DFT results

* Cu5Si (10-10) surface in P-62m, 3.8 Å thick film: PBEsol surface energy 1.80 J/m2
* Sc2Co2Si in P-1, neutral silicon vacancy, 30-atom host supercell, chemical potentials taken from the elemental phases: PET-OMat-S (machine-learned potential) defect formation energy 3.54 eV